First-principles data

Si(100)-(2×1), with one H on each dimer atom, band of the Si-C stretch of CH bonded to two C and Si (mixed with the motion of the slab's own bonds; one mode per cell) at the reacting site after the step Si-H* + CoCp2 → Si-C5H5* + CoH(C5H5), 1.2 nm² cell / PBEsol (remark: not checked against measurements; the product may have lower forms; less sure, as it couples to atoms that were held) / infrared band strength per cell for out-of-plane polarisation 7.8 km/mol
low-cristobalite SiO<sub>2</sub>(101) (single-silanol coverage: 4.9 nm⁻²), band of the O-H stretch of weakly hydrogen-bonded OH bonded to Si (the highest in wavenumber of 3 such; one mode per cell) at the reacting site after the step Hf-O-H* + TiCl4 → Hf-O-TiCl3* + HCl (earlier: HfCl4 binds at O-H and loses Cl as HCl, then H2O replaces the grafted group's Cl with OH, releasing HCl (three times)), in-plane cell area of 1.6 nm² / PBEsol (remark: not checked against measurements; the product may have lower forms) / infrared band strength per cell for out-of-plane polarisation 13 km/mol
β-Si3N4(0001) with 6.0 NH2 and 6.0 NH per nm², band of the wag of NH2 bonded to Hf and Si (mixed with the twist of NH2 bonded to Hf and Si; the higher in wavenumber of 2 such; one mode per cell) at the reacting site before the step N-HfCl2(NH2)* + NH3 → N-HfCl(NH2)2* + HCl (earlier: HfCl4 binds at N-H and loses Cl as HCl, then NH3 replaces the grafted group's Cl with NH2, releasing HCl), 1.5 nm² cell / r²SCAN+rVV10 (remark: not checked against measurements) / infrared band strength per cell for out-of-plane polarisation 19 km/mol
amorphous InGaZnO4 with 6.9 OH per nm², band of the rock of SiH2 bonded to N and O (one mode per cell) at the reacting site before the step O-H* + O-SiH2(NEt2)* → (O)2SiH2* + HNEt2 (earlier: SiH2(NEt2)2 binds at O-H and loses NEt2 as HNEt2), 1.2 nm² cell / r²SCAN+rVV10 (remark: not checked against measurements; one small patch, and a learned potential made the glass) / infrared band strength per cell for out-of-plane polarisation 8.2 km/mol